Computed values

A Si dangling bond (backed by two Si and one Ge, a model of the Pb1 centre) near the interface of SiO₂/Si₀.₅Ge₀.₅(001) interface with the Si₀.₅Ge₀.₅ strained to Si (1.0 Å into the Si0.5Ge0.5 from interface 1, total charge +1, reaction: Si-H + H in a bond of the channel → bare Si + H2) was studied in r2SCAN + harmonic transition-state theory (remark: one path at one site in one model; only H's modes are counted; no tunnelling; the same calculation in HSE06 missed its lab check), where its factor by which the reverse reaction is faster with hydrogen than with deuterium at 125 °C equals 2.3 and its factor by which the reverse reaction is faster with hydrogen than with deuterium at 400 °C equals 2.1. missing O atom near the interface of amorphous HfO₂ with amorphous In₃GaZn₂O₈ (6.3 Å into the amorphous In3GaZn2O8 from interface 2, total charge +1, reaction: H in the O vacancy → the vacancy + H on a nearby anion) was studied in r2SCAN + harmonic transition-state theory (remark: one path at one site in one model; the products have a lower arrangement; only H's modes are counted; no tunnelling; not checked against measurements), where its factor by which the reverse reaction is faster with hydrogen than with deuterium at 125 °C equals 4.8 and its factor by which the reverse reaction is faster with hydrogen than with deuterium at 400 °C equals 2.6. missing O atom near the interface of amorphous Al₂O₃ with amorphous InGaZn₄O₇ (1.9 Å into the amorphous Al2O3 from interface 1, total charge +2, reaction: H in the O vacancy + H on a nearby anion → the vacancy + H2) was studied in r2SCAN + harmonic transition-state theory (remark: one path at one site in one model; only H's modes are counted; no tunnelling; not checked against measurements), where its factor by which the reverse reaction is faster with hydrogen than with deuterium at 125 °C equals 2.9 and its factor by which the reverse reaction is faster with hydrogen than with deuterium at 400 °C equals 2.3. a dangling bond of Ge3≡Ge• type near the Ge(001)/Al₂O₃ interface (0.7 Å into the Ge from interface 1, the upper (001) face of Ge against Al2O3, total charge +1, reaction: among the atoms of Ge-H + H in a bond of the channel, a step that breaks Ge-Ge, Ge-H, Ge-O and Ge-H and forms Ge-Ge, Ge-O and O-H) was studied in r2SCAN + harmonic transition-state theory (remark: one path at one site in one model; a more direct path may be much lower; more than one step, with one saddle converged; only H's modes are counted, with one too many at the saddle; no tunnelling; not checked against measurements), where its factor by which the reverse reaction is faster with hydrogen than with deuterium at 125 °C equals 2.9 and its factor by which the reverse reaction is faster with hydrogen than with deuterium at 400 °C equals 1.8. dangling bond on a silicon atom with two Si and one O nearest neighbors, in the vicinity of the HfO₂/Si(001) interface (0.6 Å into the Si from interface 2, the lower (001) face of Si against HfO2, total charge 0, reaction: Si-H + H′2 → Si-H′ + HH′) was studied in r2SCAN + harmonic transition-state theory (remark: one path at one site in one model; the products have a lower arrangement; only H's modes are counted; no tunnelling; the same calculation in HSE06 missed its lab check), where its factor by which the reverse reaction is faster with hydrogen than with deuterium at 125 °C equals 3.2 and its factor by which the reverse reaction is faster with hydrogen than with deuterium at 400 °C equals 2.3. Within r2SCAN + harmonic transition-state theory, a regular Ge-Ge bond near the interface of nitrided GeO2 on Ge(001) (1.1 Å into the Ge from interface 2, total charge +1, reaction: Ge-H-Ge → Ge-Ge + H on a nearby anion) (remark: one path at one site in one model; the products have a lower arrangement; only H's modes are counted; no tunnelling; not checked against measurements) is found to have a factor by which the reverse reaction is faster with hydrogen than with deuterium at 125 °C of 3.5 and a factor by which the reverse reaction is faster with hydrogen than with deuterium at 400 °C of 2.2. regular Si-O bond near the a-SiO₂/a-InGaZnO₄ interface (0.1 Å into the amorphous InGaZnO4 from interface 2, total charge 0, reaction: Si-O + H2O → Si-OH + H-O) was studied in r2SCAN + harmonic transition-state theory (remark: one path at one site in one model; the products have a lower arrangement; only H's modes are counted, with one too many at the saddle; no tunnelling; not checked against measurements), where its factor by which the reverse reaction is faster with hydrogen than with deuterium at 125 °C equals 1.6 and its factor by which the reverse reaction is faster with hydrogen than with deuterium at 400 °C equals 1.3. a Si•(O₂Si) dangling bond near the Si(001)/SiO₂ boundary in interface model 2 (0.9 Å into the amorphous SiO2 from interface 1, total charge 0, reaction: Si-H + HF → Si-F + H2) was studied in r2SCAN + harmonic transition-state theory (remark: one path at one site in one model; only H's modes are counted; no tunnelling; not checked against measurements), where its factor by which the reverse reaction is faster with hydrogen than with deuterium at 125 °C equals 1.4 and its factor by which the reverse reaction is faster with hydrogen than with deuterium at 400 °C equals 1.7.